Computed values

According to QSGW with the vertex, InAsSe3 (P3m1) has a band gap by QSGW with the vertex of 0.99 eV and a least direct gap by QSGW with the vertex of 1.26 eV.
According to Boltzmann equation in PET-MAD, on a structure that the potential relaxed and DFT didn't, with Se's mass set to 32, ordered PtSe0.5S0.5 (P-4m2) (temperature: 300, mass of: Se, mass: 32.0) has a share of the lattice thermal conductivity that is tunnelling between modes at 300 K by the Boltzmann equation in a learned potential, with one element's mass changed of 0.08 %, a share of the heat-carrying phonons' scattering that is by four-phonon collisions at 300 K by the Boltzmann equation in a learned potential, with one element's mass changed of 8.7 %, a free path beyond which half of the heat is carried at 300 K by the Boltzmann equation in a learned potential, with one element's mass changed of 158.2 nm, a lattice thermal conductivity along a at 300 K by the Boltzmann equation in a learned potential, with one element's mass changed of 56.55 W/(m K), a lattice thermal conductivity along b at 300 K by the Boltzmann equation in a learned potential, with one element's mass changed of 56.55 W/(m K) and a lattice thermal conductivity along c at 300 K by the Boltzmann equation in a learned potential, with one element's mass changed of 50.12 W/(m K).
At the Ziman's formula (on r2SCAN's electron-phonon coupling, with PBEsol's spin-orbit correction) level, Zr4Mo3Re3Tc2 (P-6m2) (spin-orbit: if heavy) shows a rise of the phonon-limited resistivity with temperature at 300 K in r2SCAN, with any correction for spin-orbit coupling of 0.361 % per K.
At the r²SCAN level, MgTiO2F2 (Cmmm) shows a net moment of 0.00 μB per atom.
At the r²SCAN level, YTaFe2Ru2Sn2 (P-4m2) shows a density of 10.18 g/cm³, a cohesive energy of 5.24 eV/atom and a states at Fermi level of 0.519 per eV per atom.
At the r²SCAN level, HfMo2O8 (P213) shows a density of 4.31 g/cm³, an energy above competing phases of -5 meV/atom and a cohesive energy of 6.22 eV/atom.
According to r²SCAN, the (130) surface of Ti6SiC4 (Cmcm) has a surface energy of 1.95 J/m².
At the r²SCAN level, Fe5TiO9 (P3c1) shows a volume of 10.1 Å³ per atom.
According to Boltzmann equation in PET-OMat, on a structure that the potential relaxed and DFT didn't, MnGe4Te2 (P-3m1) (temperature: 300) (remark: without scattering by electrons or spins; metallic, and in good metals electrons carry most of the heat; the lattice part leaves out scattering by electrons, so may be too high) has a lattice thermal conductivity along b at 300 K by the Boltzmann equation in a learned potential of 6.33 W/(m K) and a lattice thermal conductivity along c at 300 K by the Boltzmann equation in a learned potential of 3.15 W/(m K).
According to HSE06, paraelectric LiNbO3 has a calculated band gap of 3.98 eV. Experiment gives LiNbO3 (trigonal, R3c) a band gap of 4.0 eV.
According to r²SCAN, ScTaO4 (I4_1md) has a volume of 11.9 Å³ per atom.
At the r2SCAN+rVV10 level, Sb4TeSe5 (R3m) shows a volume of 28.1 Å³ per atom.